Calculated properties

* Zr₄GeSi [I422, no. 97], -3% equibiaxial strain in (100): HSE06 near-Fermi-level density of states (DOS, window half-width ≈ 0.2 eV) 0.356 states/eV per atom, E_strained − E_unstrained 31.84 meV/atom, average in-plane stress (tensile positive) -9.134 GPa
* CsAg2Cl2I [P21/m]: r2SCAN+D3(BJ)-ATM+SOC (remark: doubtful: it includes the strain energy of another functional's geometry) formation enthalpy -1.15 eV/atom